| compound | space group | case | functional | lowest optical phonon at the zone centre (negative if imaginary) [cm⁻¹] |
|---|---|---|---|---|
| RbTlPb2Cl6 | #146 | - | HSE | 36.59 |
| TaW4 | #166 | -1% equibiaxial strain in (11-20) | PET-OMAD-S (machine-learned potential) | 152.3 |
| Zr3Mo | #71 | - | GGA-PBEsol | -52.94 |
| CuAlTe2 | #6 | - | rVV10 | 27.52 |